Computed values

With r2SCAN+U, we obtain for InCrTeO₆ [P-31c] a maximum local magnetic moment of 2.41 Bohr magnetons, a volume magnetization μ_0M of 0.00 T and a lowest energy among non-FM spin configurations, referenced to FM of -6 meV per magnetic atom.